First-principles data

[r2SCAN+rVV10 in VASP] XeF2 on amorphous SiO2 with 4.1 Si-CH3 groups/nm², non-dissociative adsorption, θ = 0.69 nm⁻² (remark: not checked against measurements; one small patch, and a learned potential made the glass; at best metastable, as a reacted form is lower in r2SCAN+rVV10): energy of adsorption, negative when adsorption is favorable = -0.49 eV
[r2SCAN+rVV10] SiH4 on unpassivated TiN(100), non-dissociative adsorption, θ = 0.86 nm⁻² (remark: this method missed its lab check): energy of adsorption, negative when adsorption is favorable = -0.84 eV
[RPBE-D3//r2SCAN+rVV10] HfCl4 adsorbed on a free monolayer of MoS2, with one top S in 16 missing, coverage 0.72 per nm², intact (remark: not checked against measurements): energy of adsorption, negative when adsorption is favorable = -0.57 eV
[rev-vdW-DF2] CH3CH2OH adsorbed on CH2CHCHCH2-precovered Mo(110) with 1.8 CH2CHCHCH2 per nm², surface cell area 1.12 nm² (remark: this method missed its lab check on clean surfaces): E_ad (negative = bound) = -0.82 eV, adsorption energy penalty vs. the clean surface (positive = weaker binding) = 0.10 eV
[rev-vdW-DF2//r2SCAN+rVV10] EtOH adsorbed on Si0.5Ge0.5(100), with OH on each dimer's Si and H on its Ge, on alternate sides of the row, non-dissociative adsorption, θ = 0.82 nm⁻² (remark: not checked against measurements; one random arrangement of the alloy): energy of adsorption, negative when adsorption is favorable = -0.71 eV
[r2SCAN+rVV10//rev-vdW-DF2] CH4 adsorbed on Al/Ni-terminated NiAl(110) precovered with 8.5 CH3 per nm², 0.94 nm² cell (remark: the same calculation in rev-vdW-DF2 missed its lab check on clean surfaces): E_ad (negative = bound) = -0.14 eV, adsorption energy penalty vs. the clean surface (positive = weaker binding) = -0.02 eV
[HSE06-D3//r2SCAN+rVV10] atomic H adsorbed on bare bixbyite Y2O3(111), coverage 0.52 per nm² (remark: not checked against measurements): energy of adsorption, negative when adsorption is favorable = -2.01 eV, adsorption energy per half H2 molecule consumed, free H2 as reference = 0.26 eV
[HSE06-D3//r2SCAN+rVV10] SiMe3F adsorbed on hydroxylated monoclinic HfO2(-111), with 2.3 terminal OH and 2.3 bridging OH per nm², non-dissociative adsorption, θ = 0.76 nm⁻² (remark: not checked against measurements; at best metastable, as a reacted form is lower in r2SCAN+rVV10): energy of adsorption, negative when adsorption is favorable = -1.10 eV
[RPBE] Cl(ads) on H-precovered Co(0001) (fcc-site H, θ_H = 1 ML), surface concentration 1.19E14 cm-2 (remark: not checked against measurements): energy of adsorption, negative when adsorption is favorable = -1.94 eV, adsorption energy per half Cl2 molecule consumed, free Cl2 as reference = -0.64 eV
[r2SCAN+rVV10//rev-vdW-DF2] CH2CHCCH/MoSi2(10-11) (hexagonal phase, Si termination) (remark: the same calculation in rev-vdW-DF2 missed its lab check): E_ad (negative = bound) = -3.97 eV, formation energy with CH4(g) and H2(g) as reference states = 3.66 eV
[RPBE//rev-vdW-DF2] CH3NH2 on the Hf/N-terminated (100) surface of HfN (remark: the same calculation in rev-vdW-DF2 missed its lab check; the program warned about an electronic state): E_ad (negative = bound) = -0.56 eV, formation energy w.r.t. CH4(g) + NH3(g) + H2(g) = 0.60 eV
[RPBE//rev-vdW-DF2] BF3 adsorbate on Rh(111) (remark: the same calculation in rev-vdW-DF2 missed its lab check): E_ad (negative = bound) = 0.11 eV, formation energy w.r.t. HF(g) + BH3(g) + H2(g) = -3.68 eV